DFT results

When a neutral vacancy on the silicon sublattice (V_Si) in Ba2CuGeSi2 (No. 69) (24-atom cell) is calculated with DFT-r2SCAN, the electronic density of states near the Fermi level (within about 0.4 eV) is 0.402 states/eV per atom.

When LaNiGeN (P4/nmm) is calculated with DFT-PBEsol, the electronic density of states near the Fermi level (within about 0.4 eV) is 0.451 states/eV per atom.

We ran DFT-HSE06 on an antimony-for-phosphorus substitution (Sb_P) in SrAuP (No. 71) (1 in 8) (remark: doubtful) and found that its electronic density of states near the Fermi level (within about 0.4 eV) is 0.073 states/eV per atom.

We ran DFT-r2SCAN on Ba2MgPd4Sb3 (No. 115) and found that its electronic density of states near the Fermi level (within about 0.4 eV) is 0.442 states/eV per atom.